| compound | space group | case | functional | result |
|---|---|---|---|---|
| monoclinic LiCuO2 | C2/m | temperature: 300 | Boltzmann equation in r2SCAN+U | directionally averaged κL at 300 K (BTE, r2SCAN+U) 15.54 W/mK; lowest directional κL at 300 K (r²SCAN+U) 5.80 W/mK; κL,max/κL,min (r2SCAN+U, 300 K) 5.7; mean phonon Γ/ω (r2SCAN+U, 300 K) 3.5 %; relative contribution of phonon coherences to the lattice thermal conductivity at 300 K (BTE, r2SCAN+U) 2.02 % |
| monoclinic ZrIBr | Cm | temperature: 900, bands: hse06 | Boltzmann transport at a constant relaxation time (r2SCAN's bands fitted to HSE06's, with spin-orbit coupling) | Seebeck coefficient S at 900 K and zero doping 46 μV/K |
| hexagonal ScMgTiB6 | P6/mmm | - | r2SCAN meta-GGA | crystal density 3.59 g/cc; energy relative to competing phases 7 meV atom⁻¹; cohesive energy 6.01 eV atom⁻¹; D(EF) 0.20 per eV per atom |
| ilmenite-type MgSnO3 | R-3 | - | r2SCAN meta-GGA | E_form -2.3 eV atom⁻¹ |
| Mg3Ga3N5 | P2/m | - | DD-RSH-CAM with spin-orbit coupling | calculated energy band gap 2.9 eV |
| cubic Lu3Au3Sb4 | I-43d | - | r2SCAN, at 300 K with vibrations | phonon-corrected volume V at 300 K from the r2SCAN meta-GGA 23.79 A^3/atom |
| zircon-type ZrSiO4 | - | - | HSE06 hybrid DFT | calculated minimum vertical gap between the valence and conduction bands 6.73 eV |
| Ba15O14 | Fmmm | - | optB86b-vdW | net spin moment 0.0 Bohr magnetons per atom |